harmonic transition-state theory on optB88-vdW//rev-vdW-DF2 gives C–H bond scission of adsorbed CH to C* and H* on Ru(0001) (remark: the same calculation in rev-vdW-DF2 missed its lab check on barriers) a log10 of the rate constant of the forward reaction in s⁻¹ at 200 °C of 4.6, a log10 of the rate constant of the forward reaction in s⁻¹ at 300 °C of 6.1, a log10 of the rate constant of the forward reaction in s⁻¹ at 400 °C of 7.2 and a log10 of the backward rate constant in site⁻¹ s⁻¹ at 300 °C and unit coverages of 6.5.